Calculated properties

formula	system	functional	remark	isotropic ²⁹Si hyperfine coupling a [MHz]	axial ²⁹Si hyperfine coupling b (A∥ = a + 2b) [MHz]
diamond cubic Si	vacancy–H defect pair (V(Si)–H(i)), charge -1, spin 1, about C3v symmetry, nucleus: Si with 4 Si at 2.36 to 2.37 Å, 2.37 Å from the atom with the most spin, mean of 6 alike	DFT-HSE06	the ground state is unsure; the isotropic part lacks core polarization	-10.9	-2.23